{"formula": "Ag1 Al6 Ni1 Ru2", "sg": "Amm2", "case": "neutral Ru-site vacancy (next to 1 Ag, 9 Al and 4 Ru), 30 atoms/cell", "xc": "r2SCAN", "average outward movement of the atoms coordinating the defect site [Å]": -0.044, "largest host-atom relaxation distance [Å]": 0.217}
{"formula": "Al3 As4 Ga1", "sg": "R3m", "case": "neutral As-site vacancy (site 6 of 8), 48 atoms/cell", "xc": "r2SCAN", "average outward movement of the atoms coordinating the defect site [Å]": -0.257, "largest host-atom relaxation distance [Å]": 0.435}
{"formula": "Pd3 S2 Sb2", "sg": "I2_13", "case": "neutral Pd-on-Sb antisite defect, 28 atoms/cell", "xc": "r2SCAN", "average outward movement of the atoms coordinating the defect site [Å]": 0.083}
{"formula": "C6 Cr3 Mo2 W1", "sg": "P3m1", "case": "neutral C-site vacancy (site 4 of 6), 48 atoms/cell", "xc": "r2SCAN", "average outward movement of the atoms coordinating the defect site [Å]": 0.033, "largest host-atom relaxation distance [Å]": 0.076}
{"formula": "Al1 C3 Hf1 Ti5", "sg": "R3m", "case": "neutral Al-on-C antisite defect (site 1 of 3), 40 atoms/cell", "xc": "r2SCAN", "average outward movement of the atoms coordinating the defect site [Å]": 0.244, "largest host-atom relaxation distance [Å]": 0.358}
{"formula": "K1 Sb2 Se4", "sg": "P-1", "case": "neutral Se-on-Sb antisite defect (5-fold site), 28 atoms/cell", "xc": "PBEsol", "average outward movement of the atoms coordinating the defect site [Å]": 0.024, "largest host-atom relaxation distance [Å]": 0.339}
{"formula": "InAlPAs", "sg": "R3m", "case": "neutral Al-on-P antisite (next to 1 Al and 3 In), 32-atom cell", "xc": "r2SCAN", "average outward movement of the atoms coordinating the defect site [Å]": 0.098, "largest host-atom relaxation distance [Å]": 0.210}
{"formula": "Ag6 Al6 Ca1", "sg": "C2/m", "case": "neutral Ca-on-Ag antisite defect (site 1 of 3), 26 atoms/cell", "xc": "r2SCAN", "average outward movement of the atoms coordinating the defect site [Å]": 0.082, "largest host-atom relaxation distance [Å]": 0.747}
{"formula": "Ga6AlSn", "sg": "P4/mmm", "case": "neutral Ga-on-Sn antisite, 32-atom cell", "xc": "PBEsol", "average outward movement of the atoms coordinating the defect site [Å]": -0.079, "largest host-atom relaxation distance [Å]": 0.133}
{"formula": "Al2 Cu1 Ni1 Ru2", "sg": "P4mm", "case": "neutral Ni-on-Al antisite defect (8-fold site), 24 atoms/cell", "xc": "r2SCAN", "average outward movement of the atoms coordinating the defect site [Å]": -0.006, "largest host-atom relaxation distance [Å]": 0.097}
{"formula": "Ag6 Al1 Mg1", "sg": "P4/mmm", "case": "neutral Mg-on-Al antisite defect, 32 atoms/cell", "xc": "r2SCAN", "average outward movement of the atoms coordinating the defect site [Å]": 0.031, "largest host-atom relaxation distance [Å]": 0.040}
{"formula": "Ge3 Hf3 Ta2", "sg": "P6_3/mcm", "case": "neutral Hf-site vacancy, 32 atoms/cell", "xc": "r2SCAN", "average outward movement of the atoms coordinating the defect site [Å]": -0.029, "largest host-atom relaxation distance [Å]": 0.139}
{"formula": "cubic cesium cadmium chloride", "sg": "Pm-3m", "case": "neutral Cl-site vacancy, 35 atoms/cell", "xc": "r2SCAN", "average outward movement of the atoms coordinating the defect site [Å]": 0.147, "largest host-atom relaxation distance [Å]": 0.260}
{"formula": "C2 Ge2 Si3", "sg": "Cm", "case": "neutral Ge-site vacancy (site 3 of 4), 42 atoms/cell", "xc": "r2SCAN", "average outward movement of the atoms coordinating the defect site [Å]": 0.346, "largest host-atom relaxation distance [Å]": 0.404}
{"formula": "Cu1 Ga1 O6 Si2", "sg": "R3", "case": "neutral Cu-on-Ga antisite defect, 40 atoms/cell", "xc": "r2SCAN", "average outward movement of the atoms coordinating the defect site [Å]": 0.108, "largest host-atom relaxation distance [Å]": 0.214}
{"formula": "SrCuMnSe3", "sg": "P21/m", "case": "neutral Se vacancy (next to 3 Mn), 24-atom cell", "xc": "r2SCAN", "average outward movement of the atoms coordinating the defect site [Å]": 0.236, "largest host-atom relaxation distance [Å]": 0.246}
{"formula": "Al1 Ca1 Pt2 Sc1", "sg": "I-4m2", "case": "neutral Al-on-Ca antisite defect, 25 atoms/cell", "xc": "r2SCAN", "average outward movement of the atoms coordinating the defect site [Å]": -0.012, "largest host-atom relaxation distance [Å]": 0.188}
{"formula": "Al4 Ga1 Rh1 Sc1", "sg": "P4/mmm", "case": "neutral Al-site vacancy, 28 atoms/cell", "xc": "r2SCAN", "average outward movement of the atoms coordinating the defect site [Å]": -0.039, "largest host-atom relaxation distance [Å]": 0.230}
{"formula": "Mo7 Ti1", "sg": "R-3m", "case": "neutral Ti-on-Mo antisite defect (site 2 of 3), 32 atoms/cell", "xc": "r2SCAN", "average outward movement of the atoms coordinating the defect site [Å]": 0.018, "largest host-atom relaxation distance [Å]": 0.032}
{"formula": "Cs1 Rh1 Se2", "sg": "P-3m1", "case": "neutral Cs-site vacancy, 36 atoms/cell", "xc": "r2SCAN", "average outward movement of the atoms coordinating the defect site [Å]": -0.056, "largest host-atom relaxation distance [Å]": 0.158}
{"formula": "Ga2TeS", "sg": "Cm", "case": "neutral Ga-on-S antisite (site 3 of 3), 36-atom cell", "xc": "r2SCAN+D3(BJ)", "average outward movement of the atoms coordinating the defect site [Å]": 0.021, "largest host-atom relaxation distance [Å]": 0.301}
{"formula": "Pd2 V3", "sg": "I4/mmm", "case": "neutral vanadium-site vacancy (13-fold site), 25 atoms/cell", "xc": "r2SCAN", "average outward movement of the atoms coordinating the defect site [Å]": -0.029, "largest host-atom relaxation distance [Å]": 0.138}
{"formula": "Ge2 Se10 Sn3", "sg": "P-3m1", "case": "neutral Ge-on-Se antisite defect (site 1 of 5), 45 atoms/cell", "xc": "rVV10", "average outward movement of the atoms coordinating the defect site [Å]": 0.099, "largest host-atom relaxation distance [Å]": 0.326}
{"formula": "Ag2 Ru1 V1", "sg": "P4/nmm", "case": "neutral Ru-on-Ag antisite defect (next to 8 Ag and 4 Ru), 32 atoms/cell", "xc": "r2SCAN", "average outward movement of the atoms coordinating the defect site [Å]": -0.050, "largest host-atom relaxation distance [Å]": 0.097}